Computed values

LaPtAuAl₅ (100) (space group Imm2), 8.3 Å film by DFT-PBEsol -> work function Φ 4.25 eV
YNbIr₂Sb₂ (100) (space group Pmn2₁), 8.9 Å film by DFT-PBEsol -> surface formation energy 1.66 J m⁻²
BeGaAlSe₄ (space group I-4), neutral beryllium vacancy (V_Be), 56-atom cell by HISS -> calculated largest E_g near the Fermi energy 1.832 eV, calculated E_LUMO − E_HOMO 1.832 eV
SnSi₃ (space group P3m1), neutral tin vacancy (V_Sn) (site 2 of 3), 36-atom cell by DFT-PBEsol -> DOS within ~0.4 eV of E_F 0.193 states/eV per atom
Hf₂TiPt₂NiAl₃ (space group Amm2) by OFR2 -> formation enthalpy -0.89 eV per atom
ZnSnSiO₅ (space group Amm2), neutral zinc vacancy (V_Zn) (2-fold site), 48-atom cell by DFT-PBEsol (remark: doubtful) -> calculated largest E_g near the Fermi energy 1.353 eV
InAu₂Sb (100) (space group Pmmn), 8.8 Å film by r²SCAN+rVV10 -> calculated band gap 0.00 eV
InGa7P5As3 (space group Cm), Ge substituting for Ga (site 6 of 7), 14.3% Ge by rMGGAC -> calculated largest E_g near the Fermi energy 0.755 eV, calculated E_LUMO − E_HOMO 0.000 eV
Co₂PdNi₂ (space group I4/mmm) by EAM (force field) -> K_0 173 GPa
BaRh₂In₉ (space group P6/mmm), germanium on the indium site (Ge_In) (10-fold site), 1 in 18 by HISS -> DOS within ~0.4 eV of E_F 0.236 states/eV per atom
SrAgAl2Si (space group Imm2), (100) surface, 8.4 Å film by DFT (r2SCAN) -> DOS within ~0.2 eV of E_F 0.398 states/eV per atom
Tl₂CdSiTe₄ (space group I-42m) by DFT-PBEsol -> effective mass of electrons 0.32 m₀
Zr₂TaSe₅Te (space group P1), neutral tantalum vacancy (V_Ta), 36-atom cell by rev-vdW-DF2 -> DOS within ~0.4 eV of E_F 0.251 states/eV per atom
Nb₈Au (100) (space group I4/mmm), 14.5 Å film by hybrid DFT (HSE06) -> work function Φ 3.75 eV
Ca2CrTaO6 (space group C2/m), Pb substituting for Cr, 1 in 4 by DFT (r2SCAN) (remark: not the ground state; doubtful: the moment doesn't fit the electron count, so bands are partly filled on this k-mesh) -> calculated largest E_g near the Fermi energy 0.800 eV, calculated E_LUMO − E_HOMO 0.000 eV
Ga₄Al₄Te₃Se₅ (space group P3m1), neutral tellurium vacancy (V_Te) (site 1 of 3), 48-atom cell, from the pure elements by HSE06+D3(BJ) (remark: doubtful: it includes the strain energy of another functional's geometry) -> formation enthalpy 2.45 eV